Relaxed structures from a DFT study of the reaction Si3H8* → SiH3SiH2* + SiH3* on Si-terminated C54-TiSi2(111) precovered with 3.7 N(CH3)2 per nm²

They can include metastable forms and reference structures, such as a clean host or a free molecule. Learned potentials proposed many of the starting structures, and made any amorphous part.

A slab (C10H30N5Si48Ti24), relaxed in rev-vdW-DF2 with the first 30 atoms held:
117
Lattice="11.8869 0 0 -3.2621 11.4608 0 0 0 27.5" pbc="T T F"
Si 0.07 2.651 6
Si 6.014 2.651 6
Si 2.945 6.471 6
Si 8.889 6.471 6
Si -0.123 10.292 6
Si 5.82 10.292 6
Si 3.042 1.896 6.934
Si 8.986 1.896 6.934
Si -0.026 5.716 6.934
Si 5.917 5.716 6.934
Si 2.849 9.536 6.934
Si 8.792 9.536 6.934
Ti 5.072 0.384 7.256
Ti 11.016 0.384 7.256
Ti 2.004 4.204 7.256
Ti 7.947 4.204 7.256
Ti -1.065 8.024 7.256
Ti 4.879 8.024 7.256
Ti -0.968 3.448 8.19
Ti 4.975 3.448 8.19
Ti 1.907 7.269 8.19
Ti 7.85 7.269 8.19
Ti -1.162 11.089 8.19
Ti 4.782 11.089 8.19
Si 1.062 1.936 8.512
Si 7.005 1.936 8.512
Si 3.937 5.757 8.512
Si 9.88 5.757 8.512
Si 0.868 9.577 8.512
Si 6.812 9.577 8.512
Si 4.004 1.229 9.448
Si 0.919 5.039 9.445
Si 3.794 8.851 9.448
Si 9.932 1.211 9.451
Si 6.895 5.029 9.453
Si -2.135 8.851 9.464
Si 2.917 3.461 9.679
Si 8.879 3.454 9.739
Si 5.813 7.273 9.723
Si 8.671 11.092 9.698
Si -0.142 7.291 9.755
Si 2.735 11.12 9.759
Si -0.061 2.694 10.539
Si 5.924 2.722 10.576
Si 2.847 6.533 10.585
Si 8.778 6.522 10.623
Si 5.709 10.347 10.572
Si -0.208 10.379 10.577
Ti 1.994 1.186 11.08
Ti 7.954 1.18 11.134
Ti 4.895 5.02 11.1
Ti 1.817 8.838 11.113
Ti 7.752 8.837 11.111
Ti -1.044 5.016 11.169
Ti 10.882 0.383 11.883
Ti 1.9 4.205 11.851
Ti 7.789 4.174 11.909
Ti 4.782 7.98 11.905
Ti 4.992 0.35 12.094
Si 3.94 2.753 12.12
Ti -1.135 7.954 12.074
Si -2.184 10.382 12.147
Si 1.004 6.53 12.22
Si 3.822 10.3 12.196
Si 9.793 2.706 12.27
Si 6.926 6.562 12.3
Si 0.249 2.547 12.888
Si 0.055 10.062 13.05
Si 6.167 2.476 13.07
Si 6.145 10.015 13.108
Si 9.178 6.135 13.199
Si 3.287 6.152 13.153
N 5.679 1.123 14.239
N -0.35 8.785 14.298
H 7.689 0.466 14.438
H 1.706 8.266 14.441
H 3.7 1.828 14.604
H -2.351 9.399 14.646
H -0.49 5.608 14.774
N 3.392 5.668 14.84
N 6.321 9.993 14.85
H 7.866 11.425 14.838
H 1.515 4.717 14.878
N 9.307 5.582 14.865
C 6.759 0.5 15.02
H 5.352 6.383 15.042
C 4.544 1.38 15.145
H 7.25 5.283 15.133
C 0.808 8.307 15.074
H 4.757 8.627 15.155
C -1.486 9.018 15.205
H 3.22 10.928 15.296
C -1.291 5.265 15.442
C 2.391 4.874 15.524
H 0.624 7.303 15.484
H 4.2 0.426 15.582
H -1.172 4.169 15.576
C 4.6 5.829 15.62
C 7.212 10.896 15.551
C 8.195 5.102 15.659
H -1.786 8.07 15.681
C 5.521 9.171 15.733
H 2.788 3.875 15.795
H 8.277 4.011 15.846
H 6.943 1.074 15.949
H 5.029 4.842 15.89
H 1.005 8.993 15.922
H 4.845 2.055 15.97
H -1.22 9.746 15.997
H 9.911 0.201 16.124
H 6.145 8.428 16.268
H 7.856 10.348 16.266
H -1.161 5.741 16.435
H 2.062 5.367 16.461
H 5.006 9.785 16.498
H 8.159 5.611 16.642
H 4.406 6.377 16.564
